Calculated properties

According to r2SCAN meta-GGA, a P dopant on a Se site (P_Se) in cubic ordered ZnSe₀.₂₅S₀.₇₅ [No. 215] (alloy with an ordered atomic arrangement) has a phosphorus Bader net charge at a total defect charge of -1 of -0.93 e.